Computed values

We ran GGA-PBEsol on zb-Al0.75Sc0.25N:In with In on 4.17% of cation sites (fully relaxed, single Al34Sc12In2N48 SQS) (remark: not checked against measurements) and found that its unit-cell edge length a is 4.518 angstrom.

We ran DFT-LDA on Mg-Ti co-doped wurtzite AlN with 4.17% Mg and 4.17% Ti on the cation sites (fully relaxed, single Al44Mg2Ti2N48 SQS) (remark: not checked against measurements) and found that its unit-cell edge length a is 3.108 angstrom and its cell parameter c is 4.948 angstrom.

We ran DFT-LDA on rutile TiO2 with 1 Ti replaced by Al and 1 interstitial hydrogen in a supercell of 8 formula units (lowest-energy site configuration examined, film of (001) orientation biaxially strained to +2%, P1 space group, axes as in ideal rutile with b ≥ a) (remark: not checked against measurements) and found that its unit-cell edge length a is 4.553 angstrom, its lattice constant b is 4.708 angstrom, its unit-cell edge length c is 2.881 angstrom, its formula-unit volume is 30.88 Å^3 and its maximum absolute deviation of the lattice angles α, β, γ from 90° is 0.7 deg.

We ran r2SCAN meta-GGA on zb-AlN:Cr with Cr on 16.7% of cation sites (fully relaxed, single Al40Cr8N48 SQS) (remark: not checked against measurements) and found that its unit-cell edge length a is 4.393 angstrom.

When polar orthorhombic (Pca21) Hf0.5Zr0.5O2 with Y on 12.5% of the cation sites and compensating vacancies on 3.12% of the O sites ((001) film at +2% biaxial strain, one quasi-random Hf14Zr14Y4O62 cell) is calculated with r2SCAN+rVV10 (remark: not checked against measurements), the unit-cell edge length a is 5.360 angstrom, the b is 5.181 angstrom and the cell parameter c is 5.066 angstrom.

We ran r2SCAN meta-GGA on wurtzite ZnO with Ca on 8.33% of the cation sites ((0001) film at +1% biaxial strain, one quasi-random Zn44Ca4O48 cell) (remark: not checked against measurements) and found that its unit-cell edge length a is 3.314 angstrom and its cell parameter c is 5.161 angstrom.

When layered hexagonal (held flat) Al0.75Sc0.25N with Zr on 12.5% of the cation sites and compensating vacancies on 4.17% of the cation sites (stress-free, one quasi-random Al28Sc12Zr6N48 cell) is calculated with DFT-LDA (remark: not checked against measurements), the unit-cell edge length a is 3.438 angstrom and the cell parameter c is 4.299 angstrom.

We ran DFT-LDA on Zn-Ti co-doped wurtzite AlN with 8.33% Zn and 8.33% Ti on the cation sites (fully relaxed, single Al40Zn4Ti4N48 SQS) (remark: not checked against measurements) and found that its unit-cell edge length a is 3.119 angstrom and its cell parameter c is 4.952 angstrom.